Computed values

Q: What does r2SCAN+rVV10 give for an isolated Mo atom adsorbed on Ru(0001) covered by two pseudomorphic Pt overlayers (remark: functionals disagree on its spin; the added element's arrangement is assumed)?
A: The distance to the closest Pt atom at the transition state for the easiest surface hop is 2.43 Å, the adatom height at the transition state of the easiest hop, relative to the clean surface's outermost atom is 1.90 Å, the Bader charge at the saddle point for the most favorable hop is 0.96 e and the unsigned Hirshfeld spin moment of the adatom in the transition state for the easiest hop is 2.48 μ_B.

Q: What does r2SCAN+rVV10 give for a single Cu adatom on one layer of pseudomorphic Pt on W(110) (remark: the added element's arrangement is assumed)?
A: The distance to the closest Pt atom at the transition state for the easiest surface hop is 2.46 Å, the adatom height at the transition state of the easiest hop, relative to the clean surface's outermost atom is 2.01 Å, the Bader charge at the saddle point for the most favorable hop is 0.18 e and the unsigned Hirshfeld spin moment of the adatom in the transition state for the easiest hop is 0.00 μ_B.

Q: What does r2SCAN+rVV10 give for an isolated Au adatom on Pt(111) (remark: the program warned about an electronic state)?
A: The distance to the closest Pt atom at the transition state for the easiest surface hop is 2.60 Å, the adatom height at the transition state of the easiest hop, relative to the clean surface's outermost atom is 2.08 Å, the Bader charge at the saddle point for the most favorable hop is 0.03 e and the unsigned Hirshfeld spin moment of the adatom in the transition state for the easiest hop is 0.00 μ_B.